Simulation summary

* scheelite-type strontium chromate: harmonic phonons in HSE06 (as a correction to r2SCAN's) HSE06 mean phonon frequency ⟨ω⟩ 389 cm^-1, zero-point vibrational energy calculated with HSE06 72.4 meV atom⁻¹, phonon ω_min over cell-doubling q (HSE06, < 0 if imaginary) 63 cm^-1, maximum phonon frequency (HSE06) 1019 cm^-1, HSE06-calculated single-axis √⟨u²⟩ of O at T = 0 K 0.0647 Å, ⟨F⟩_O (HSE06) 272 N/m
* lanthanum zirconate pyrochlore: harmonic phonons in HSE06 (as a correction to r2SCAN's) HSE06 mean phonon frequency ⟨ω⟩ 313 cm^-1, zero-point vibrational energy calculated with HSE06 58.2 meV atom⁻¹, phonon ω_min over cell-doubling q (HSE06, < 0 if imaginary) 48 cm^-1, maximum phonon frequency (HSE06) 757 cm^-1, HSE06-calculated single-axis √⟨u²⟩ of O at T = 0 K 0.0576 Å, ⟨F⟩_O (HSE06) 171 N/m
* wurtz-stannite Li2CdGeO4: harmonic phonons in HSE06 (as a correction to r2SCAN's) HSE06 mean phonon frequency ⟨ω⟩ 383 cm^-1, zero-point vibrational energy calculated with HSE06 71.3 meV atom⁻¹, phonon ω_min over cell-doubling q (HSE06, < 0 if imaginary) 58 cm^-1, maximum phonon frequency (HSE06) 805 cm^-1, HSE06-calculated single-axis √⟨u²⟩ of Ge at T = 0 K 0.0363 Å, ⟨F⟩_Ge (HSE06) 601 N/m
* CaLaCrVO6 in Pc: harmonic phonons in HSE06 (with PBEsol+U's Born charges) HSE06 mean phonon frequency ⟨ω⟩ 350 cm^-1, zero-point vibrational energy calculated with HSE06 65.2 meV atom⁻¹, phonon ω_min over cell-doubling q (HSE06, < 0 if imaginary) 78 cm^-1, maximum phonon frequency (HSE06) 789 cm^-1, HSE06-calculated single-axis √⟨u²⟩ of V at T = 0 K 0.0359 Å, ⟨F⟩_V (HSE06) 367 N/m
* LiMoS2 in P-1: harmonic phonons in HSE06 (as a correction to r2SCAN's) HSE06 mean phonon frequency ⟨ω⟩ 282 cm^-1, zero-point vibrational energy calculated with HSE06 52.5 meV atom⁻¹, phonon ω_min over cell-doubling q (HSE06, < 0 if imaginary) 53 cm^-1, maximum phonon frequency (HSE06) 455 cm^-1, HSE06-calculated single-axis √⟨u²⟩ of Li at T = 0 K 0.0958 Å, ⟨F⟩_Li (HSE06) 32.6 N/m
* Li2SiS3 in Cmc2_1: harmonic phonons in HSE06 (as a correction to r2SCAN's) HSE06 mean phonon frequency ⟨ω⟩ 291 cm^-1, zero-point vibrational energy calculated with HSE06 54.1 meV atom⁻¹, phonon ω_min over cell-doubling q (HSE06, < 0 if imaginary) 62 cm^-1, maximum phonon frequency (HSE06) 642 cm^-1, HSE06-calculated single-axis √⟨u²⟩ of Li at T = 0 K 0.0962 Å, ⟨F⟩_Li (HSE06) 42.7 N/m
* ordered ZnGe0.5Si0.5N2 in P2_1: harmonic phonons in HSE06 (as a correction to r2SCAN's) HSE06 mean phonon frequency ⟨ω⟩ 462.7 cm^-1, zero-point vibrational energy calculated with HSE06 86.1 meV atom⁻¹, phonon ω_min over cell-doubling q (HSE06, < 0 if imaginary) 103 cm^-1, upper limit of the HSE06 phonon spectrum 961 cm^-1
* Gd5Y3O12 in I2_12_12_1: harmonic phonons in HSE06 (as a correction to r2SCAN's, with PBEsol's Born charges) HSE06 mean phonon frequency ⟨ω⟩ 300 cm^-1, zero-point vibrational energy calculated with HSE06 55.9 meV atom⁻¹, phonon ω_min over cell-doubling q (HSE06, < 0 if imaginary) 57 cm^-1, maximum phonon frequency (HSE06) 595 cm^-1, HSE06-calculated single-axis √⟨u²⟩ of O at T = 0 K 0.055 Å, ⟨F⟩_O (HSE06) 155 N/m
* Mg3NiO4 in Pm-3m: harmonic phonons in HSE06 (as a correction to r2SCAN's, with PBEsol+U's Born charges) HSE06 mean phonon frequency ⟨ω⟩ 382 cm^-1, zero-point vibrational energy calculated with HSE06 71.1 meV atom⁻¹, phonon ω_min over cell-doubling q (HSE06, < 0 if imaginary) 170 cm^-1, maximum phonon frequency (HSE06) 660 cm^-1, HSE06-calculated single-axis √⟨u²⟩ of O at T = 0 K 0.0507 Å, ⟨F⟩_O (HSE06) 197 N/m
* CaFe2O4-type strontium scandate: harmonic phonons in HSE06 (as a correction to r2SCAN's) HSE06 mean phonon frequency ⟨ω⟩ 334 cm^-1, zero-point vibrational energy calculated with HSE06 62.2 meV atom⁻¹, phonon ω_min over cell-doubling q (HSE06, < 0 if imaginary) 60 cm^-1, maximum phonon frequency (HSE06) 672 cm^-1, HSE06-calculated single-axis √⟨u²⟩ of O at T = 0 K 0.0542 Å, ⟨F⟩_O (HSE06) 167 N/m
* wurtzite zinc(II) oxide in P6_3mc: harmonic phonons in HSE06 (as a correction to r2SCAN's) HSE06 mean phonon frequency ⟨ω⟩ 321 cm^-1, zero-point vibrational energy calculated with HSE06 59.6 meV atom⁻¹, phonon ω_min over cell-doubling q (HSE06, < 0 if imaginary) 74 cm^-1, maximum phonon frequency (HSE06) 565 cm^-1, HSE06-calculated single-axis √⟨u²⟩ of O at T = 0 K 0.0531 Å, ⟨F⟩_O (HSE06) 205 N/m
* Sr2MnTaO6 in C2/m: harmonic phonons in HSE06 (with PBEsol+U's Born charges) HSE06 mean phonon frequency ⟨ω⟩ 319 cm^-1, zero-point vibrational energy calculated with HSE06 59.2 meV atom⁻¹, phonon ω_min over cell-doubling q (HSE06, < 0 if imaginary) 42 cm^-1, maximum phonon frequency (HSE06) 855 cm^-1, HSE06-calculated single-axis √⟨u²⟩ of O at T = 0 K 0.0592 Å, ⟨F⟩_O (HSE06) 196 N/m
* wurtzite-stannite copper cadmium germanium sulfide: harmonic phonons in HSE06 (as a correction to r2SCAN's) HSE06 mean phonon frequency ⟨ω⟩ 201 cm^-1, zero-point vibrational energy calculated with HSE06 37.3 meV atom⁻¹, phonon ω_min over cell-doubling q (HSE06, < 0 if imaginary) 46 cm^-1, maximum phonon frequency (HSE06) 413 cm^-1, HSE06-calculated single-axis √⟨u²⟩ of Ge at T = 0 K 0.0401 Å, ⟨F⟩_Ge (HSE06) 259 N/m